Calculated properties

formula & system & method & result \\
\hline
gaseous S(O)H2 & name: dihydridooxosulfur & ωB97X-D3(BJ) & S–O distance 1.479 Å; S–H distance (center to ligand) 1.374 Å; bond angle ∠(H–S–H) 88 °; θ_H-S-O 109 ° \\
gaseous SO3 & name: sulfur trioxide & ωB97X-D3(BJ) & S–O distance (center to ligand) 1.419 Å; bond angle ∠(O–S–O) 120 ° \\